Computed values

When the (100) surface of Ca2Pd2Ge (Fdd2) (9.9 Å film) is calculated with PBEsol, the electronic density of states near the Fermi level (within about 0.2 eV) is 0.657 states/eV per atom.

When the (11-20) surface of trigonal In1 Pd1 Sn1 (P3m1) (t_film = 6.8 Å) is calculated with r2SCAN (remark: doubtful), the electronic density of states near the Fermi level (within about 0.2 eV) is 0.443 states/eV per atom.

When monoclinic Ga3 Sn1 (Cm) is calculated with PBE, the electronic density of states near the Fermi level (within about 0.2 eV) is 0.285 states/eV per atom and the mean Fermi speed is 9.607 10⁵ m/s.

When the (100) surface of tetragonal In1 La2 Ni2 (P4/mbm) (t_film = 7.5 Å) is calculated with r2SCAN, the electronic density of states near the Fermi level (within about 0.2 eV) is 0.689 states/eV per atom.

We ran r²SCAN+D3(BJ) on InSb (Pmmn) and found that its electronic density of states near the Fermi level (within about 0.2 eV) is 0.589 states/eV per atom and its mean Fermi speed is 8.108 10⁵ m/s.

When the (010) surface of orthorhombic Ge2 Ir1 Pd1 (Pmc2_1) (t_film = 12.4 Å) is calculated with r2SCAN, the electronic density of states near the Fermi level (within about 0.2 eV) is 0.208 states/eV per atom.

We ran r2SCAN on the (101) surface of tetragonal manganese distannide (I4/mcm) (t_film = 4.1 Å) and found that its electronic density of states near the Fermi level (within about 0.2 eV) is 0.622 states/eV per atom, its degree of spin polarisation around E_F is -44.83 % and its maximum local spin moment is 3.452 μB.

When the (010) surface of NiSi (Pmmn) (6.5 Å film) is calculated with PBE, the electronic density of states near the Fermi level (within about 0.2 eV) is 0.344 states/eV per atom.

When trigonal Al1 N2 W1 (P3m1) is calculated with AM05, the electronic density of states near the Fermi level (within about 0.2 eV) is 0.666 states/eV per atom and the mean Fermi speed is 2.461 10⁵ m/s.

We ran PBE+D4 on a (100) film of Ca3Hg2 (about 8 Å thick) (remark: doubtful) and found that its electronic density of states near the Fermi level (within about 0.2 eV) is 0.687 states/eV per atom.

When the (010) surface of monoclinic Mo3 N4 Ta1 (C2/m) (t_film = 5.7 Å) is calculated with PBEsol, the electronic density of states near the Fermi level (within about 0.2 eV) is 0.525 states/eV per atom.

When an atomically thin sheet of tetragonal palladium diarsenide (I4/mmm) (thickness of 5 layers) is calculated with rev-vdW-DF2 (remark: doubtful), the electronic density of states near the Fermi level (within about 0.2 eV) is 0.424 states/eV per atom.